DFT results

ZnNbF6(11-20) surface [P312], 12.5 Å thin film
functional: r2SCAN meta-GGA
density of states within about 0.2 eV of the Fermi level: 1.114 states/eV per atom

TiVC [I-4m2]
functional: r2SCAN+rVV10
density of states within about 0.2 eV of the Fermi level: 0.536 states/eV per atom

Ti6CoSe2(10-10) surface [P-62m], 17.8 Å thin film
functional: r2SCAN meta-GGA
density of states within about 0.2 eV of the Fermi level: 0.702 states/eV per atom
spin polarisation near the Fermi level: 10.63 %
largest spin moment on one atom: 1.016 μB

Sb4Se3Te3(0 1 0) surface [Immm], 6.0 Å thin film
functional: DFT (PBEsol)
remark: doubtful
density of states within about 0.2 eV of the Fermi level: 0.769 states/eV per atom

HfTiTaPd [P4mm]
functional: HISS
density of states within about 0.2 eV of the Fermi level: 0.649 states/eV per atom
mean Fermi velocity: 5.394 10⁵ m/s

Mn3Sn [P63/mmc], (10-10) surface, 9.3 Å film
functional: DFT (PBEsol)
remark: doubtful
density of states within about 0.2 eV of the Fermi level: 0.974 states/eV per atom
spin polarisation near the Fermi level: -12.06 %
largest spin moment on one atom: 2.551 μB

Cu2Al(10-10) surface [P-3m1], 10.7 Å thin film
functional: HSE06 hybrid DFT
density of states within about 0.2 eV of the Fermi level: 0.270 states/eV per atom

WRhPt [Imm2]
functional: BLYP
density of states within about 0.2 eV of the Fermi level: 0.596 states/eV per atom
mean Fermi velocity: 5.871 10⁵ m/s

Mo2SiGe3 [Cm]
functional: HSE06 hybrid DFT
density of states within about 0.2 eV of the Fermi level: 0.061 states/eV per atom

MoRh4Pt4 [I4/mmm], (110) surface, 11.5 Å film
functional: r2SCAN meta-GGA
density of states within about 0.2 eV of the Fermi level: 0.987 states/eV per atom

BaAg2Al2(1 0 0) surface [I4/mmm], 8.9 Å thin film
functional: r2SCAN meta-GGA
density of states within about 0.2 eV of the Fermi level: 0.595 states/eV per atom

BaMo3Te3 [P63/m], (0001) surface, 9.1 Å film
functional: DFT (PBEsol)
density of states within about 0.2 eV of the Fermi level: 0.376 states/eV per atom

LaAgZn2(1 0 0) surface [Pnma], 10.5 Å thin film
functional: DFT (PBEsol)
density of states within about 0.2 eV of the Fermi level: 0.721 states/eV per atom

Ta4WC5(1 0 0) surface [C2/m], 9.0 Å thin film
functional: DFT (PBEsol)
density of states within about 0.2 eV of the Fermi level: 0.414 states/eV per atom

PdCu2Sn2 [P-6m2], (11-20) surface, 4.4 Å film
functional: SOGGA
density of states within about 0.2 eV of the Fermi level: 0.408 states/eV per atom

Mg4CuZn [I422]
functional: r2SCAN+D3(BJ)
remark: doubtful
density of states within about 0.2 eV of the Fermi level: 0.289 states/eV per atom